First-principles data

formula  symmetry  case  theory  remark  result  measured
cubic GaAs  -  (110) slab, film 6.1 angstroms in thickness  r²SCAN  -  theoretical band gap 0.60 eV  bulk GaAs (F-43m): band gap 1.35 eV (direct)
CrB-type ZrNi  -  (001) slab, film 10.2 angstroms in thickness  LDA  -  electronic DOS in a window of about ±0.2 eV centered on the Fermi energy 0.890 states/eV per atom  -
Cu₅Ag₃  I4/mmm, No. 139  -  PET-MAD-S 1.6 (machine-learned potential)  -  volume 13.7 Å³/atom  -
Si₂AsP  Cm, No. 8  2D form, 2-layer slab  vdW-DF-cx  doubtful  VBM depth below vacuum 5.31 eV  -
rock salt TiN  -  neutral vacancy on the nitrogen sublattice (VN), Ti-rich limit, 54-atom supercell  optB86b-vdW  doubtful: it includes the strain energy of another functional's geometry  defect formation energy -0.83 eV  -
alpha-LiBi  -  -  PBE  -  mean carrier speed at the Fermi energy 13.79 10⁵ m/s  -
marcasite FeTe2  Pnnm  neutral Fe vacancy, 24-atom cell  PBE  -  electronic DOS in a window of about ±0.4 eV centered on the Fermi energy 0.503 states/eV per atom  -
Cr₂F₃Cl₃  R3, No. 146  -  rev-vdW-DF2  -  theoretical band gap 1.45 eV  -
ScTaO₄  P1̄, No. 2  (010) slab, film 10.2 angstroms in thickness  HSE06  -  theoretical direct band gap 3.400 eV  -
M'-YTaO₄  -  (010) slab, film 16.6 angstroms in thickness  LDA  -  VBM depth below vacuum 7.68 eV  -
Si₅C  I4̄m2, No. 119  neutral vacancy on the carbon sublattice (VC), Si-rich limit, 54-atom supercell  PET-OMat-S (machine-learned potential)  -  defect formation energy 2.03 eV  -
Mo₂Se₃Te  P3m1, No. 156  neutral vacancy on the molybdenum sublattice (VMo) (next to 3 Se and 3 Te), supercell of 24 atoms  PBE+D3(BJ)  doubtful: the moment doesn't fit the electron count, so bands are partly filled on this k-mesh  total spin moment ms of the cell 0.731 μ_B; maximum local spin moment 0.077 μ_B  -